the Sc-Zn-Al-Ga compound Sc₂Zn₄AlGa₃ (C222) was studied in GGA-PBEsol, where its Debye temperature derived from elastic moduli equals 365.1 K.